Calculated properties

Calculations on Sb2AsS2 (C2/m, no. 12) with r²SCAN+rVV10 yield a calculated density of 5.18 g/cc, an energy relative to competing phases of -9 meV/atom and an atomisation energy per atom of 3.19 eV per atom. When it is measured, the density is 5.21 g/cm³ (paakkonenite).